DFT results

NbWTe₄ (space group No. 8), ultrathin sheet, 1L nanosheet by r²SCAN+D3(BJ) → mean nearest-neighbour (NN) spacing 2.741 Å, thickness d from the bottommost to the topmost atom 3.803 Å, lattice constant a 3.594 Å, b-axis lattice constant 6.234 Å
La₄GeAsS₂ (space group No. 10), neutral V_La defect (next to 1 As, 2 Ge and 3 S), pure-element reservoirs, 32-atom supercell by SevenNet-0 (machine-learned potential) → formation enthalpy 3.6 eV